{"formula": "splitting of chemisorbed Rh(CH2CHCHCH) into a rhodium adatom and adsorbed CH2CHCHCH on Rh(111)", "xc": "RPBE//rev-vdW-DF2", "remark": "this method puts whole depositions too far uphill", "surface reaction energy ΔE, each adsorbate in its own cell [eV]": 0.22}
{"formula": "amorphous SiC:H with a hydrogen content of 42 at.% (simulation cell Si40C44H60)", "case": "reaction Si-C + NH3 → Si-NH2 + H-C of one molecule with one Si-C bond, at one 1.91 Å bond picked for a low transition state and for a low product, with the attacked Si bonded to 1 H and 3 C, and the leaving C to 1 H and 3 Si at angles of 101°, 103° and 131° to the bond", "xc": "rev-vdW-DF2 on r2SCAN+rVV10 geometries", "remark": "the same calculation in r2SCAN+rVV10 missed its lab check on reaction energies; the glass is a bond-switching model", "reaction energy relative to the gas-phase molecule and the pristine glass (negative = exothermic) [eV]": -0.97}